{"formula": "CuAlCr2Se6", "sg": "R3", "xc": "DFT (LDA)", "N(E) within ~0.2 eV of E_F [states/eV per atom]": 0.542, "spin polarisation near the Fermi level [%]": 53.20, "largest single-site spin moment (m_max) [μ_B]": 2.921}